Calculated properties

| crystal | space group | functional | remark | formation energy [eV per atom] | expt. |
|---|---|---|---|---|---|
| NiTeSe | P3m1 | PBEsol | - | -0.3 | - |
| Sc2InN3 | C2/m | r2SCAN+D3(BJ) | doubtful: it includes the strain energy of another functional's geometry | -1.5 | - |
| Al3PAs2 | I-4m2 | PET-OMAD-S (machine-learned potential) | - | -0.5 | - |
| Pd4SeS7 | R3 | PBE | - | -0.2 | - |
| ScAlO3 | C2/m | PBEsol | - | -3.4 | - |
| Ga4Sb3P | P-43m | LAK | - | -0.3 | - |
| zinc blende MgO | - | r2SCAN | - | -2.9 | MgO (NaCl type, Fm-3m): formation enthalpy -3.118 eV/atom (298 K) |
| BaTaS3 | P6_3/mmc | PET-OMat-S (machine-learned potential) | - | -1.5 | - |
| TaWMo2Si8 | Pmmm | revTPSS | - | -0.6 | - |
| Pb2Cd2SSe3 | Pm | r2SCAN | doubtful: it includes the strain energy of another functional's geometry | -0.7 | - |
| Sc2GaN3 | I4/mmm | LDA | doubtful: it includes the strain energy of another functional's geometry | -1.6 | - |
| Ba2AgSb | Fm-3m | revPBE+D3(BJ) | doubtful: it includes the strain energy of another functional's geometry | -0.7 | - |